{"formula": "Ag1 In1 Sn1", "sg": "Pmc2₁", "xc": "r2SCAN meta-GGA", "ΔH_f [eV atom⁻¹]": 0.0}